DFT results

PBEsol run on VMn3Te8, gallium atom occupying a manganese lattice site in a sheet, substitution level 1/9 finished: energy of substitution = 0.36 eV
PBEsol run on fluorite-type PtSn2 [Fm-3m], Ta substituting for Sn, 1 in 16 (remark: doubtful) finished: energy of substitution = 0.55 eV
HSE06 run on MnNiF6 [R-3], tin atom occupying a manganese lattice site, substitution level 1/4 (remark: doubtful: it includes the strain energy of another functional's geometry) finished: energy of substitution = -0.86 eV
PET-OMAD-S (machine-learned potential) run on Mg3Cd3S2Te4 [P1], Bi substituting for Te (site 3 of 4), 1 in 12 finished: energy of substitution = 1.87 eV
HSE06 run on MoP (molybdenum phosphide) [P3m1], iron atom occupying a molybdenum lattice site, substitution level 1/18 finished: energy of substitution = 1.55 eV
r2SCAN run on Co4PdSe8 [I-4m2], aluminum atom occupying a cobalt lattice site, substitution level 1/8 finished: energy of substitution = -0.95 eV
MACE-MPA-0 (machine-learned potential) run on SnTe2 (tin ditelluride) [P6_3mc], bismuth atom occupying a tin lattice site, substitution level 1/8 (remark: doubtful: it includes the strain energy of another functional's geometry) finished: energy of substitution = 0.05 eV
HSE06 run on Sc6PtSn2 [P31m], gallium atom occupying a tin lattice site, substitution level 1/12 finished: energy of substitution = 0.39 eV
PET-OMat-S (machine-learned potential) run on Sc6PdSi2 [P31m], bismuth atom occupying a silicon lattice site, substitution level 1/6 (remark: doubtful: the cells may differ in a second way, such as a distortion that only some of them made, so their differences needn't come from the stated change) finished: energy of substitution = 0.36 eV
PBEsol run on D022 VPt3, lithium atom occupying a platinum lattice site (site 2 of 2), substitution level 1/24 finished: energy of substitution = 0.06 eV
N12 run on wurtzite ZnO [P63mc], Pd substituting for Zn, 1 in 18 (remark: doubtful: it includes the strain energy of another functional's geometry) finished: energy of substitution = 4.61 eV
PBEsol run on Sr2Ni4SnAs3 [P-4m2], bismuth atom occupying a tin lattice site, substitution level 1/4 finished: energy of substitution = 0.64 eV